crystal & symmetry & functional & remark & Debye temperature (elastic) [K] \\
\hline
In$_{3}$P$_{2}$As & C2, monoclinic & PET-OMAD-S (machine-learned potential) & - & 269.4 \\
Pb$_{2}$ZnPt$_{3}$ & Cmcm, orthorhombic & SevenNet-l3i5 (machine-learned potential) & doubtful: it relaxed to a cell whose proportions differ from the given one's by over 8% & 161.9 \\
Ga$_{13}$CN & R3m, rhombohedral & PET-OMat-S (machine-learned potential) & - & 306.6 \\
NiTiHf$_{2}$ & P4/mmm, tetragonal & DFT (PBEsol) & - & 281.3 \\
Mg2GaGe & P21/m & DFT (PBEsol) & - & 304.9 \\
TaTlF$_{6}$ & R$\bar{3}$m, rhombohedral & DFT (PBEsol) & - & 136.6 \\
Ca2ZnNBi & P21/m & DFT (PBEsol) & - & 271.3 \\
Ga$_{5}$N$_{3}$S$_{3}$ & Pmm2, orthorhombic & PET-OMAD-S (machine-learned potential) & - & 479.2 \\
Al$_{4}$Rh$_{2}$Ir & Cmmm, orthorhombic & DFT (r2SCAN) & - & 449.6 \\
RbTlIn2I2Cl2 & P2/m & DFT (PBEsol) & - & 115.2 \\
CuZn3Ga & Cmcm & DFT (PBEsol) & - & 334.5 \\
Al$_{4}$GaP$_{2}$Sb$_{3}$ & Cm, monoclinic & SevenNet-l3i5 (machine-learned potential) & - & 294.0 \\